Simulation summary

orthorhombic In₃PAsSb in C222₁; r²SCAN (remark: doubtful: the gap is so narrow that the bands may be inverted); direction-averaged hole mass mh (harmonic mean): 0.056 m_0
trigonal CdZrSeO₆ in P312; DFT-LDA; bulk modulus B: 131 GPa
Ba2GaO3Cl in P4/nmm, on the lattice of Ba2ScO3Cl; GGA-PBEsol; softest optical mode frequency at q = 0 (negative if unstable): -44.89 cm-1; average electronic part of the relative permittivity: 4.435; mean long-wavelength refractive index: 2.106; birefringence (ne − no): -0.106
tetragonal LaTiBN in P4/nmm; GGA-PBEsol; polycrystalline transverse sound velocity: 3.284 km s⁻¹; Debye temperature from elastic constants: 444.4 K